{"compound": "polar Pca2₁ Hf0.5Zr0.5O2 containing Sr on 3.12% of cation sites together with compensating O-site vacancies on 1.56% of O sites", "system": "(001) film at +3% biaxial strain, one quasi-random Zr16Hf15SrO63 cell, single domain, axis 1 the long one and 3 along the polarization as counted from fluorite", "method": "r²SCAN+rVV10", "remark": "not checked against measurements", "elastic modulus C11 [GPa]": 111, "elastic modulus C22 [GPa]": 319, "elastic modulus C33 [GPa]": 315, "elastic modulus C23 [GPa]": 87, "elastic modulus C13 [GPa]": 26, "elastic modulus C12 [GPa]": 5}
{"compound": "Hf0.5Zr0.5O2:Ce (Pca2₁, Ce on 9.38% of cation sites)", "system": "stress-free, one quasi-random Zr15Hf14Ce3O64 cell, single domain, axis 1 the long one and 3 along the polarization as counted from fluorite", "method": "LDA", "remark": "not checked against measurements", "elastic modulus C11 [GPa]": 393, "elastic modulus C22 [GPa]": 397, "elastic modulus C33 [GPa]": 383, "elastic modulus C23 [GPa]": 143, "elastic modulus C13 [GPa]": 137, "elastic modulus C12 [GPa]": 166}
{"compound": "polar Pca2₁ phase of Hf0.5Zr0.5O2 with 6.25 cat.% Nb and N on 3.12% of anion sites", "system": "stress-free, one quasi-random Hf15Zr15Nb2O62N2 cell, single domain, axis 1 the long one and 3 along the polarization as counted from fluorite", "method": "LDA", "remark": "not checked against measurements", "elastic modulus C11 [GPa]": 411, "elastic modulus C22 [GPa]": 407, "elastic modulus C33 [GPa]": 395, "elastic modulus C23 [GPa]": 139, "elastic modulus C13 [GPa]": 130, "elastic modulus C12 [GPa]": 165}
{"compound": "lanthanum-doped wurtzite GaN (16.7% of cation sites)", "system": "(0001) film at -1% biaxial strain, one quasi-random Ga40La8N48 cell, single domain", "method": "PBEsol", "remark": "not checked against measurements", "elastic modulus C11 [GPa]": 257, "elastic modulus C12 [GPa]": 131, "elastic modulus C13 [GPa]": 105, "elastic modulus C33 [GPa]": 279, "elastic modulus C44 [GPa]": 60}
{"compound": "dysprosium-doped wurtzite GaN (8.33% of cation sites)", "system": "stress-free, one quasi-random Ga44Dy4N48 cell, single domain", "method": "r²SCAN+rVV10", "remark": "not checked against measurements", "elastic modulus C11 [GPa]": 322, "elastic modulus C12 [GPa]": 136, "elastic modulus C13 [GPa]": 109, "elastic modulus C33 [GPa]": 336, "elastic modulus C44 [GPa]": 86}
{"compound": "ZrO2:Si (Pca2₁, Si on 3.12% of cation sites)", "system": "stress-free, one quasi-random Zr31SiO64 cell, single domain, axis 1 the long one and 3 along the polarization as counted from fluorite", "method": "PBEsol", "remark": "not checked against measurements", "elastic modulus C11 [GPa]": 323, "elastic modulus C22 [GPa]": 351, "elastic modulus C33 [GPa]": 360, "elastic modulus C23 [GPa]": 121, "elastic modulus C13 [GPa]": 101, "elastic modulus C12 [GPa]": 121}
{"compound": "wurtzite Al0.75Sc0.25N doped with Hf (6.25% of cation sites), charge-compensated by cation vacancies (2.08% of cation sites)", "system": "(0001) film at -3% biaxial strain, one quasi-random Al32Sc12Hf3N48 cell, single domain", "method": "PBEsol", "remark": "not checked against measurements", "elastic modulus C11 [GPa]": 308, "elastic modulus C12 [GPa]": 170, "elastic modulus C13 [GPa]": 132, "elastic modulus C33 [GPa]": 245, "elastic modulus C44 [GPa]": 78}
{"compound": "wurtzite AlN doped with Y (25% of all cation sites), with the dopants restricted to alternating c-planes", "system": "stress-free, Al36Y12N48 cell, single domain", "method": "r²SCAN+rVV10", "remark": "not checked against measurements", "elastic modulus C11 [GPa]": 279, "elastic modulus C12 [GPa]": 124, "elastic modulus C13 [GPa]": 116, "elastic modulus C33 [GPa]": 277, "elastic modulus C44 [GPa]": 64}
{"compound": "lutetium-doped wurtzite Al0.67Sc0.33N (4.17% of cation sites)", "system": "stress-free, one quasi-random Al30Sc16Lu2N48 cell, single domain", "method": "r²SCAN+rVV10", "remark": "not checked against measurements", "elastic modulus C11 [GPa]": 302, "elastic modulus C12 [GPa]": 152, "elastic modulus C13 [GPa]": 135, "elastic modulus C33 [GPa]": 194, "elastic modulus C44 [GPa]": 103}
{"compound": "lutetium-doped wurtzite Ga0.75Sc0.25N (4.17% of cation sites)", "system": "stress-free, one quasi-random Ga34Sc12Lu2N48 cell, single domain", "method": "HSE06", "remark": "not checked against measurements", "elastic modulus C11 [GPa]": 295, "elastic modulus C12 [GPa]": 138, "elastic modulus C13 [GPa]": 119, "elastic modulus C33 [GPa]": 252, "elastic modulus C44 [GPa]": 82}
{"compound": "wurtzite GaN with Ca on 16.7% of the cation sites and Si on 16.7% of the cation sites", "system": "stress-free, one quasi-random Ga32Ca8Si8N48 cell, single domain", "method": "HSE06", "remark": "not checked against measurements", "elastic modulus C11 [GPa]": 284, "elastic modulus C12 [GPa]": 120, "elastic modulus C13 [GPa]": 96, "elastic modulus C33 [GPa]": 283, "elastic modulus C44 [GPa]": 80}
{"compound": "yttrium-doped wurtzite Al0.75Sc0.25N (16.7% of cation sites)", "system": "(0001) film at +2% biaxial strain, one quasi-random Al28Sc12Y8N48 cell, single domain", "method": "PBEsol", "remark": "not checked against measurements", "elastic modulus C11 [GPa]": 243, "elastic modulus C12 [GPa]": 135, "elastic modulus C13 [GPa]": 124, "elastic modulus C33 [GPa]": 144, "elastic modulus C44 [GPa]": 101}
{"compound": "ZrO2:Ce (Pca2₁, Ce on 12.5% of cation sites)", "system": "stress-free, one quasi-random Zr28Ce4O64 cell, single domain, axis 1 the long one and 3 along the polarization as counted from fluorite", "method": "PBEsol", "remark": "not checked against measurements", "elastic modulus C11 [GPa]": 339, "elastic modulus C22 [GPa]": 366, "elastic modulus C33 [GPa]": 360, "elastic modulus C23 [GPa]": 133, "elastic modulus C13 [GPa]": 118, "elastic modulus C12 [GPa]": 142}
{"compound": "polar orthorhombic (Pca21) ZrO2", "system": "(011) film at +1% biaxial strain, single domain, axis 1 the long one and 3 along the polarization as counted from fluorite", "method": "r²SCAN+rVV10", "remark": "not checked against measurements", "elastic modulus C11 [GPa]": 336, "elastic modulus C22 [GPa]": 372, "elastic modulus C33 [GPa]": 367, "elastic modulus C23 [GPa]": 118, "elastic modulus C13 [GPa]": 93, "elastic modulus C12 [GPa]": 125}
{"compound": "wurtzite AlN co-doped with Li (4.17% of cation sites) and P (4.17% of cation sites)", "system": "stress-free, one quasi-random Al44Li2P2N48 cell, single domain", "method": "r2SCAN", "remark": "not checked against measurements", "elastic modulus C11 [GPa]": 385, "elastic modulus C12 [GPa]": 131, "elastic modulus C13 [GPa]": 101, "elastic modulus C33 [GPa]": 362, "elastic modulus C44 [GPa]": 118}
{"compound": "gallium-doped wurtzite Al0.75Sc0.25N (8.33% of cation sites)", "system": "(0001) film at 0% biaxial strain, one quasi-random Al32Sc12Ga4N48 cell, single domain", "method": "r²SCAN+rVV10", "remark": "not checked against measurements", "elastic modulus C11 [GPa]": 328, "elastic modulus C12 [GPa]": 148, "elastic modulus C13 [GPa]": 128, "elastic modulus C33 [GPa]": 255, "elastic modulus C44 [GPa]": 103}